First-principles data

With transition-state theory on rev-vdW-DF2//r2SCAN+rVV10, we obtain for (diisopropylamino)silane adsorbed on a full inhibitor layer of aniline (bound by aniline → C6H6N* + ½ H2; 2.0 per nm²) on clean (110) facet of W (1.48 nm² supercell, gas pressure 10 Pa) (remark: not checked against measurements; with estimated vibrations) a log10 of the equilibrium fractional coverage by the intact molecule, ignoring reactions (250 °C) of 0.0.

With ωB97M-V/SMD//B3LYP-D4, we obtain for the intermediate in the aqueous cleavage of the Si-N bond of Si(NH2)3-N(SiH3)2 (a cluster model of silicon nitride) by HO2⁻ (keeping its O-O bond) (3 further explicit waters, etchant at 1 mol/L, associative path; at this point: adduct) a Si-N Wiberg bond order (bond to the leaving group) of 0.65, an intrinsic atomic orbital charge on the central Si of 1.69 e, an intrinsic atomic orbital charge on the leaving N of -1.32 e and a Si-O Wiberg bond order (new bond) of 0.42.

Calculations on the etch step *AlCl + *OH + HCl(g) → *AlCl-Cl + H2O(g) (HCl turning OH into H2O) on chlorinated α-Al2O3(0001), with 5.1 terminal Cl and 5.1 bridging OH per nm² (1.37 nm² cell) with rev-vdW-DF2//r2SCAN+rVV10 (remark: not checked against measurements; includes a rearrangement after desorption) yield an overall barrier (largest rise from any state to a later one, desorption included) of 1.30 eV.

With r2SCAN + one-dimensional multiphonon theory with HSE06 coupling, we obtain for Mo<sub>i</sub> in hexagonal gallium(III) nitride (μ<sub>tot</sub>(q = +3) = 3 μB, μ<sub>tot</sub>(q = +2) = 2 μB) (remark: from an extrapolated curve; other routes probably dominate; such values missed their lab check badly, and real capture can be far faster) a direct multiphonon capture cross-section at 300 K (electron capture at charge +3) of 1.4e-15 cm².

With rev-vdW-DF2, we obtain for the band of the bend of GeH bonded to three Si (2 modes per cell) at the reacting site after the step AsH3(g) → AsH2* + H* (at neighbouring atoms of two dimers in one row (bare Ge and bare Ge)) on clean Si(001)-(2×1) surface (2.4 nm² per periodic cell) (remark: the product may have lower forms) a harmonic wavenumber (intensity-weighted mean) of 532 cm-1.

Calculations on an In atom (bonded to 6 O; 3.77 Å from the defect) at an O vacancy (charge +2; the missing O was bonded to 2 In and 2 Zn; nearest metals In at 2.2 Å, In at 2.3 Å, Zn at 2.4 Å, Zn at 2.8 Å and Zn at 3.0 Å) in amorphous In-Ga-Zn oxide (In:Ga:Zn = 3:1:1) with LAK on r2SCAN geometries (remark: such values missed their lab check, which had only other elements; a learned potential made the glass) yield a quadrupole coupling C_Q of ¹¹⁵In of -243 MHz.

Calculations on the reaction Co(CO)(NO)* → Co(NO)* + CO* on Co(0001) with harmonic transition-state theory on RPBE//rev-vdW-DF2 (remark: a ligand is bound by another atom than usual) yield a log10 of the forward rate constant in s⁻¹ (200 °C) of 11.4, a log10 of the forward rate constant in s⁻¹ (300 °C) of 11.7, a log10 of the forward rate constant in s⁻¹ (400 °C) of 12.0 and a log10 of the backward rate constant in s⁻¹ (300 °C, per site at unit coverages) of 11.3.

With LDA, we obtain for a bilayer of α-In2Se3-type Ga2Se3 (fourfold side down) on α-In2Se3-type Ga2Se3 (fourfold side up) sliding from AcBbA BaAcB to AcBbA CbBaC stacking (stacking listed bottom to top, anions in uppercase) (remark: not checked against measurements; the LDA lacks long-range dispersion) an interlayer binding energy (in AcBbA CbBaC stacking) of 9.32 meV/Å².

Calculations on Bi<sub>4</sub>I [C2/m] (r²SCAN geometry, b < c < a setting) with r2SCAN + SOC + Boltzmann transport with a constant relaxation time (remark: the same calculation in r2SCAN missed its lab check on Hall coefficients for a constant mean free path; without dispersion, so weakly bound layers or chains may lie too far apart; the mean Hall coefficient's sign depends on the scattering that is assumed; so anisotropic that a polycrystal's value can lie far from the mean) yield an ordinary weak-field Hall coefficient at 295 K (negative if electron-like) (averaged over directions) of 18.3 ×10⁻¹⁰ m³/C.

Calculations on the reaction P-O + NH3 → P-NH2 + H-O of one molecule with one P-O bond in Si<sub>32</sub>P<sub>4</sub>O<sub>74</sub> supercell representing PSG with Si/P = 8 (transition-state structure at a typical bond of length 1.55 Å, where the P under attack has 4 O neighbors and the departing O has 1 P and 1 Si, at 147° to the bond) with r2SCAN+rVV10 (remark: the glass is a bond-switching model) yield a Bader charge of the attacked P of 3.65 e, a Bader charge of the leaving O of -1.50 e, a Bader charge of the molecule's N of -1.55 e and a Bader charge of the transferred H of 0.57 e.

With ωB97M-V//ωB97X-D3(BJ), we obtain for the gas-phase dissociation Ta(NtBu)F3⁺ → Ta(NtBu)F2⁺ + F (remark: not checked against measurements) a dissociation energy at 0 K of 5.22 eV.

With r2SCAN, we obtain for Ge on Nb's site next to a vacancy of Nb in Nb [Im-3m] (in the lowest form on its migration path) (remark: the same calculation in PBEsol missed its lab check) a relaxation volume of -11.8 Å³.